Formula; Case; Theory; Result
gaseous PtS; name: platinum monosulfide; ωB97M-V//ωB97X-D3(BJ); "S 3p share of the extra electron's orbital in the relaxed anion 59 %; Pt 5d share of the extra electron's orbital in the relaxed anion 37 %; share of the extra electron's orbital in the relaxed anion that lies outside the free atoms' occupied shells 4 %; root-mean-square radius of the extra electron's orbital in the relaxed anion 1.8 Å"
gaseous Se(SMe)2; name: bis(methanethiolato)selenium; ωB97M-V//ωB97X-D3(BJ); "S 3p share of the extra electron's orbital in the relaxed anion 49 %; Se 4p share of the extra electron's orbital in the relaxed anion 41 %; Se 4s share of the extra electron's orbital in the relaxed anion 4 %; root-mean-square radius of the extra electron's orbital in the relaxed anion 2.3 Å"
gaseous H2S2; name: disulfane; ωB97M-V//ωB97X-D3(BJ); "S 3p share of the extra electron's orbital in the relaxed anion 96 %; root-mean-square radius of the extra electron's orbital in the relaxed anion 2.1 Å"
gaseous SH(OMe); name: hydrido(methoxo)sulfur; ωB97M-V//ωB97X-D3(BJ); "S 3p share of the extra electron's orbital in the relaxed anion 85 %; O 2p share of the extra electron's orbital in the relaxed anion 10 %; root-mean-square radius of the extra electron's orbital in the relaxed anion 1.6 Å"
gaseous SOF2; name: thionyl fluoride; ωB97M-V//ωB97X-D3(BJ); "S 3p share of the extra electron's orbital in the relaxed anion 56 %; O 2p share of the extra electron's orbital in the relaxed anion 30 %; F 2p share of the extra electron's orbital in the relaxed anion 11 %; root-mean-square radius of the extra electron's orbital in the relaxed anion 1.4 Å"
gaseous RuS3; name: ruthenium trisulfide; ωB97M-V//ωB97X-D3(BJ); "S 3p share of the extra electron's orbital in the relaxed anion 61 %; Ru 4d share of the extra electron's orbital in the relaxed anion 38 %; root-mean-square radius of the extra electron's orbital in the relaxed anion 1.9 Å"